Calculated properties

According to r2SCAN+rVV10 with HSE06 band edges, P63/mmc AuSn(10-11) on C2/m HgCdO2(100) (remark: this method failed a lab check: a barrier's change between two metals on one substrate) has a Schottky barrier to the conduction band of 0.07 eV and a Schottky barrier to the valence band of 1.78 eV.
At the r2SCAN+rVV10 with HSE06 band edges level, CaTiO3 (010) covered by LiCoO2 (10-14) shows a valence band offset Ev(LiCoO2) − Ev(CaTiO3) of 0.90 eV and a conduction band offset Ec(LiCoO2) − Ec(CaTiO3) of 1.23 eV.
At the r2SCAN level, amorphous HfSiO4 with a crystalline W3TiC4 metal gate (remark: a learned potential made the glass; this method failed its lab check) shows an effective work function (EWF) of 4.650 eV.
At the r2SCAN+rVV10 with HSE06 band edges level, C2/m NbSb2(20-1) on F-43m BN(110) (remark: this method failed a lab check: a barrier's change between two metals on one substrate) shows a Schottky barrier to the conduction band of 2.93 eV and a Schottky barrier to the valence band of 2.86 eV.
According to r2SCAN+rVV10, Pt2Te3 (0001) deposited on Co2FeAl (111) has an ideal work of separation (W_sep) of 2.58 J/m^2, a minimum distance across the interface d_min of 2.56 Å and a contact potential difference V_CPD of 0.61 eV.
At the r2SCAN level, Ti5Si3 on Ga2AsSb(001) shows an interfacial energy of 0.48 J/m^2.
At the r2SCAN level, crystalline MoZr on amorphous ZrO2 (remark: a learned potential made the glass; this method failed its lab check) shows an effective work function (EWF) of 3.860 eV.
At the r2SCAN+rVV10 level, the interface between In (101) and X1 oxyorthosilicate-type La2SiO5 (100) shows a metal–substrate distance of 2.78 Å.
According to r2SCAN+rVV10, I4/mmm Y2BiO2(001) on I4/mcm AgAuF4(100) has a minimum distance across the interface d_min of 2.25 Å and an interface dipole of -2.67 eV.
According to r2SCAN with HSE06 band edges, LaS on GaN(0001) (remark: this method failed its lab check) has a Schottky barrier to the conduction band of 0.06 eV and a Schottky barrier to the valence band of 3.10 eV.
At the r2SCAN+rVV10 with HSE06 band edges level, Gd2Sn2O7 (110) covered by rhombohedral LaAlO3 (11-20) (remark: 4f levels left out) shows a valence band offset Ev(LaAlO3) − Ev(Gd2Sn2O7) of 1.09 eV and a conduction band offset Ec(LaAlO3) − Ec(Gd2Sn2O7) of 1.78 eV.
At the r2SCAN+rVV10 level, Pnma YF3(101) on Fm-3m NiSi2(111) (remark: an idealized interface; this method failed its lab check) shows an inverse interfacial capacitance density at fixed ionic positions of 5.3 m²/F and an interface contribution to EOT (frozen ions) of 1.8 Å.